Simulation summary

When M'-lutetium orthotantalate (P2/c, monoclinic) is calculated with PBEsol, the mean Lu–neighbor distance (8 nearest neighbors) is 2.325 Å.